wurtzite GaN alloyed with Li and Nb at 4.17% and 4.17% of the cation sites, respectively (fully relaxed, single Ga44Li2Nb2N48 SQS, single domain) was studied in r2SCAN+rVV10 (remark: not checked against measurements), where its e33 equals 0.87 C m⁻², its e31 equals -0.41 C m⁻², its e15 equals -0.28 C m⁻² and its effective piezoelectric stress coefficient e31,f of a clamped film equals -0.65 C m⁻².
Se on Si's site in diamond cubic Si (Fd-3m) (net spin 1 μB at charge +1 and 0 μB at charge 0) was studied in DD-r2SCAN, where its E(+/0) - E_VBM equals 0.86 eV and its E_CBM - E(+/0) equals 0.29 eV. Measurements on Si (Fd-3m) find a defect level below the conduction band of 300 meV (for Se, donor, thermal ionisation energy).
Within r2SCAN + Boltzmann transport with a constant relaxation time, ordered Na0.5Li2.5Sn2 (#160) (after r2SCAN structural relaxation) (remark: this method missed its lab check on Hall coefficients for a constant mean free path) is found to have an ordinary Hall effect (OHE) coefficient in a weak a-axis magnetic field at 295 K (negative for electrons) of -12.5 ×10⁻¹⁰ m³/C, a low-field ordinary R_H (295 K, H ∥ c) of -8.47 ×10⁻¹⁰ m³/C and an orientation-averaged normal Hall coefficient at 295 K (low field, negative for n-type conduction) of -11.1 ×10⁻¹⁰ m³/C.
CH3 on trimethylsilylated α-cristobalite SiO2(101) (2.4 OSiMe3 and 2.4 OH per nm²) (molecular adsorption, coverage 0.61 nm⁻²) was studied in r2SCAN+rVV10 (remark: distant slab atoms move, so it may depend on the cell's size; one of several forms of this termination; at best metastable, as a reacted form is lower in r2SCAN+rVV10), where its minimum nonbonded C(ads)···H(surf) distance equals 2.19 Å and its largest change in d(C–H) from the free to the adsorbed molecule equals 0.003 Å.
the second intermediate in the aqueous cleavage of the Ge-O bond of GeH3-OH by HF (3 further explicit waters, etchant at 1 mol/L, associative path; at this point: adduct) was studied in ωB97M-V/SMD//B3LYP-D4, where its Ge-O WBO (bond to leaving group) equals 0.24, its IAO atomic charge at the Ge centre equals 0.84 e, its IAO partial charge of the leaving oxygen atom equals -0.74 e and its Wiberg bond index of the newly formed Ge–F bond equals 0.45.
Within rev-vdW-DF2//r2SCAN+rVV10, the reaction In* + 3 F* + TMEDA(g) → In vacancy + InF3(TMEDA)(g) (TMEDA = tetramethylethylenediamine) at a top In atom (originally bonded to 6 F) on InF3 (01-12) surface (1.17 nm² supercell) (remark: not checked against measurements) is found to have a total reaction energy per atom removed of 2.08 eV.
O-site vacancy in 2:1 Ga:Zn amorphous oxide (cation atomic ratio) (mean across samples) was studied in DFT-HSE06 (remark: a learned potential made the glass; not checked against measurements; the RPA puts such levels lower in energy), where its thermodynamic (+2/0) level measured downwards from the conduction band minimum, with the site optimized separately for each charge state equals 0.29 eV.
interstitial H near the interface of HfO2/SiO2 on Si0.5Ge0.5(001) strained to Si (0.3 Å into the Si0.5Ge0.5 from interface 1, the upper (001) face of Si0.5Ge0.5 against SiO2, bonded to 1 Ge + 1 Si at charge +1, bonded to 1 Si at charge -1) was studied in TASK (remark: one site in one model; shallow levels aren't counted; a lower state of another sort isn't counted), where its equilibrium charge state with E_F = E_VBM of Si0.5Ge0.5 equals 1 e and its q(E_F = E_CBM), Si0.5Ge0.5 equals -1 e.
Within r2SCAN+rVV10, a surface Cu atom (bonded to 9 Cu, and to I of the adsorbate; level with the adsorbate-free surface's top heavy atom; one of 2 alike) beside intact adsorbed EtI on bare Cu(111) (coverage 1.14 per nm²) is found to have a length of the shortest copper–copper bond of 2.51 Å, a longest Cu–Cu bond length of 2.57 Å and a distance from surface Cu to the bonded I atom of the adsorbate of 2.76 Å.
Within HSE06-D3//r2SCAN+rVV10, SiMe3(OH) adsorbed on hydroxylated α-Al2O3(0001), with 15.3 bridging OH per nm² (molecular adsorption, coverage 0.73 nm⁻²) (remark: not checked against measurements) is found to have an adsorption energy E_ads (negative = exothermic) of -1.00 eV.
Al-substituting Ru at the [001] symmetric tilt Σ5 (310) grain boundary in CsCl-type NiAl (one segregated atom for every 0.78 nm² of boundary) was studied in DFT-r2SCAN (remark: not checked against measurements; the host has moments that may be an artifact), where its change in Griffith work of interfacial separation per solute atom (Rice-Wang, negative if embrittling), solute at the energetically preferred site on either fracture surface equals 0.29 eV, its change in work of separation per unit area (solute at its most stable site on either fracture surface) equals 0.06 J m⁻² and its energy to transfer the solute from a substitutional site in bulk NiAl to its most stable site on either fracture surface equals -0.35 eV.
S on the O site in bixbyite indium(III) oxide was studied in r2SCAN with HSE06 band edges (remark: a further charge may be stable), where its highest stable charge state equals 6 e and its q_min (lowest stable charge state) equals 0.00 e.
Within harmonic transition-state theory on RPBE//rev-vdW-DF2, the fragmentation of surface-bound Mo(NH)Cl4 into surface-bound MoCl4 and NH on the (001) face of beta-Mo2N terminated by molybdenum and nitrogen is found to have a lg(k_fwd/s⁻¹) at 200 °C of -1.7, a lg(k_fwd/s⁻¹) at 300 °C of 0.9, a lg(k_fwd/s⁻¹) at 400 °C of 2.8 and a log10 of the reverse rate constant in s⁻¹ at 300 °C, per site at unit coverages of -1.9.
Within LAK, Heusler LiRhGa2 (after r2SCAN structural relaxation) is found to have a ρ₀λ product (constant mean free path approximation) of 8.25 ×10⁻¹⁶ Ω m².
Within RPBE//rev-vdW-DF2, the H-transfer step from adsorbed CH3NC(CH2)NCH3 to the Ru(10-11) surface, CH3NC(CH2)NCH3* → CH3NC(CH2)NCH2* + H* (remark: not checked against measurements) is found to have a ΔE of reaction with adsorbates at infinite separation of -0.12 eV.
Within LDA on r2SCAN+rVV10 geometries, an O-site vacancy at the (100)-plane 180° domain wall in Pca2₁ orthorhombic Hf0.5Zr0.5O2 (tetragonal mode preserved across the wall, polar layers in registry, layered cation order along c, q = +2, defect at (0.25, 0.25, 0.25) in the nonpolar parent cell, 4-fold coordinated O site, one defect per 51 Å² of wall, wall motion with O remaining in its cation tetrahedron) (remark: not checked against measurements; the periodic cell distorts the wall's potential step; the wall slides freely from some places; the fixed cell favours places midway through a step; depends on the cell's width; uncorrected for its images' field, which can attract the wall) is found to have an overall activation energy for the domain wall to cross the defect, easier direction of 0.783 eV and a highest overall energy barrier for domain-wall motion past the defect in the harder direction of 0.853 eV.
Within HSE06 at r2SCAN's lattice, a defect pair of a native O interstitial and Zr on the Ga site in beta-gallium(III) oxide (charge +1, at a 6-fold site of Ga and a 3-fold site of O, C1 symmetry, atom: the defect's O, with 1 O, 1 Ga and 1 Zr as neighbours) (remark: the structure may be metastable in r2SCAN) is found to have a highest local vibrational mode (LVM) frequency with only this atom allowed to move (80-site supercell, single-k-point sampling) of 666 1/cm.
Within PBEsol on HSE06 geometries, Zr on the Si site in beta-silicon nitride (charge -1, spin 1/2, about Cs symmetry, nucleus: Si with 4 N at 1.72 to 1.76 Å, 3.58 Å from the atom with the most spin, mean of 2 alike) is found to have an atomic spin population (Voronoi partitioning) of 0.006 electrons.
The reaction O-H* + O-Hf(NEtMe)3* → (O)2Hf(NEtMe)2* + HNEtMe (later ligand exchange; following O-H* + Hf(NEtMe)4 → O-Hf(NEtMe)3* + HNEtMe; the grafted Hf is bonded to two O of the surface) on monoclinic HfO2(-111) ALD starting surface with 2.3 terminal hydroxyls and 2.3 bridging hydroxyls (OH) per nm² (1.31 nm² supercell) was studied in transition-state theory on rev-vdW-DF2//r2SCAN+rVV10 (remark: r2SCAN+rVV10 missed its lab check on barriers; a higher saddle may lie on the way; the products lie above the transition state), where its log₁₀ of the first-order rate constant for barrier crossing at 100 °C, in s⁻¹ equals 1.0, its log₁₀ of the first-order rate constant for barrier crossing at 200 °C, in s⁻¹ equals 3.6, its log₁₀ of the first-order rate constant for barrier crossing at 300 °C, in s⁻¹ equals 5.3 and its log₁₀ of the first-order rate constant for barrier crossing at 400 °C, in s⁻¹ equals 6.6.
The etch step *ReO + *O → ReO2(g) (the Re is an adatom, and takes O from the terrace) on Re(0001) with 8.6 O per nm² on its terrace (1.05 nm² cell) was studied in RPBE//r2SCAN+rVV10 (remark: not checked against measurements; the open-shell product is less sure), where its net reaction energy after product desorption equals 3.71 eV and its product desorption energy from the most stable adsorption geometry found equals 4.00 eV.
Within r2SCAN ΔSCF on r2SCAN+rVV10 geometries, hydroxylated monoclinic ZrO2(-111), with 2.3 terminal OH, 2.3 bridging OH and 2.3 H2O per nm² (remark: its lab check passed, but had no case like this) is found to have an oxygen 1s ionisation energy (interior line, approx. 5 Å below the surface, relative to vacuum, calibrated against a single measured line) of 534.50 eV.
Within B3LYP-D4/C-PCM, the first intermediate in the aqueous cleavage of the Si-O bond of SiF2-O in the ring SiF2O(SiH2O)4 (a cluster model of SiO2) by HF2⁻ (3 further explicit waters, etchant at 1 mol/L, associative path; at this point: adduct) is found to have a length of the Si–O bond to the leaving group of 1.674 Å.
NO on Al-terminated Al3Ti(110) was studied in optB88-vdW//rev-vdW-DF2 (remark: the same calculation in rev-vdW-DF2 missed its lab check), where its E_ads (negative if bound) equals -3.19 eV and its formation energy (gas-phase references: NH3, H2O, H2) equals 0.91 eV.
Within PBEsol on rescaled r2SCAN geometries, the V_Ti–P complex in titanium aluminide (#123) (P coordinated by 7 Ti and 5 Al, one Al displaced from its lattice site onto the Ti sublattice) (remark: not checked against measurements; run without spin, though r2SCAN would give the crystal moments) is found to have an interstitial P–vacancy binding energy without zero-point correction (positive = attractive) of 3.31 eV and a P–vacancy binding energy (relative to interstitial P, positive for attraction, with r2SCAN ZPE correction) of 3.36 eV.
The reaction N-H* + MoCl5 → N-MoCl4* + HCl at a full inhibitor layer of (dimethylamino)trimethylsilane (bound by SiMe3(NMe2) + H* → SiC3H9* + C2H7N; 2.5 per nm²), less one molecule per cell, on a-Si2N2O with NH2, OH and NH surface densities of 1.7, 3.4 and 3.4 nm⁻² (surface cell area 1.18 nm²) was studied in r2SCAN+rVV10 (remark: not checked against measurements; its edge-sharing tetrahedra may be unusually reactive; one patch of a glass that a learned potential made; the slab has a lower form), where its E_TS relative to the separated reactants equals 0.26 eV, its surface reaction barrier starting from the adsorbed state equals 0.99 eV, its ΔE‡ shift of the TS level by the inhibitor (inhibited − uninhibited, best site on each) equals 0.81 eV, its final-state energy with products adsorbed, relative to reactants at infinite separation equals -0.21 eV and its reaction energy between isolated reactants and isolated products equals 0.06 eV.
Within transition-state theory on optB88-vdW//r2SCAN+rVV10, MoO2Cl2 adsorbed on a full inhibitor layer of butanoic acid (bound by nPrCOOH → C4H7O* + O* + ½ H2; 3.9 per nm²) on Mo (110), bare (surface cell area 1.54 nm²) (remark: not checked against measurements; it binds more strongly between the inhibitors; the inhibitors move aside, over an unknown barrier; with estimated vibrations) is found to have an Arrhenius desorption activation energy of the intact molecule at 400 °C of 1.05 eV, a log10 of the rate coefficient for molecular desorption in s⁻¹ at 250 °C of 8.1, a log10 of the rate coefficient for molecular desorption in s⁻¹ at 400 °C of 10.3 and a log10 of the rate coefficient for molecular desorption in s⁻¹ at 550 °C of 11.7.
Within B2GP-PLYP-D3(BJ)//ωB97X-D3(BJ), gaseous ReO2Cl3 (name: trichlorodioxorhenium) (remark: not checked against measurements) is found to have an adiabatic IE of 10.33 eV, a vertical EA of 3.15 eV, an adiabatic EA of 3.67 eV and an anion vertical detachment energy of 3.86 eV.
[Ga(H2O)6]³⁺ + CH5N ⇌ [Ga(CH5N)(H2O)5]³⁺ + H2O in water (ligand, in any protonation state: methylamine) was studied in DLPNO-CCSD(T)/CBS//B3LYP-D4 plus ωB97M-V/SMD solvation with no outer waters (remark: the same calculation in ωB97M-V/SMD missed its lab check; the method's mean absolute error on like measurements is 9.5 log units), where its log stability constant (log₁₀ K) at 25 °C equals 7.6.
Within ωB97M-V//ωB97X-D3(BJ), the gas-phase dissociative electron attachment e⁻ + GeMe3(tBu) → GeMe2(tBu) + CH3⁻ (remark: not checked against measurements) is found to have a thermochemical onset at 0 K of 3.39 eV.
A Zn atom (bonded to 4 O; 3.70 Å from the defect) at interstitial H (charge -1; as a hydroxyl; nearest metals In at 2.6 Å, Zn at 2.6 Å, Ga at 3.0 Å, Ga at 3.0 Å and Ga at 3.1 Å) in InGaZnO4 (amorphous, low density, 5.24 g/cm³) was studied in DFT-r2SCAN (remark: not checked against measurements; a learned potential made the glass; metals trap two of the electrons, and in HSE06 such forms are almost never as stable as charge +1; without the cell's charged background, about 0.2 eV higher per unit of positive charge; with the core hole its sign may differ), where its ΔE_B(Zn 1s, initial state) with respect to the pristine-film Zn average equals -0.25 eV and its initial-state Zn 1s core-level binding energy shift relative to the same atom in the defect-free structure equals 0.14 eV.
Within r2SCAN + T-matrix and Boltzmann transport, Nb on the In site in zincblende indium phosphide (defects of charge +2 at 1 × 10²⁰ cm⁻³, no scattering by free electrons or holes) (remark: this method missed its lab check on dopants that give free carriers) is found to have a mode-averaged phonon scattering rate at 0.5 THz due solely to defect-induced mass disorder of 0.0019 ns⁻¹, a mode-averaged phonon scattering rate at 1 THz due solely to defect-induced mass disorder of 0.041 ns⁻¹, a mode-averaged phonon scattering rate at 1.5 THz due solely to defect-induced mass disorder of 0.42 ns⁻¹, a mode-averaged phonon scattering rate at 2 THz due solely to defect-induced mass disorder of 3.4 ns⁻¹ and a mode-averaged phonon scattering rate at 3 THz due solely to defect-induced mass disorder of 8.5 ns⁻¹.
Within rev-vdW-DF2 with HSE06 band edges, Zn on C's site in C (Fd-3m) (with the pure elements as reservoirs) (remark: not converged with the cell's size; not checked against measurements) is found to have a formation energy ΔE_f with the Fermi level at the center of the bandgap of 9.27 eV and an energetically most favorable charge state, Fermi level halfway between VBM and CBM of -1 e.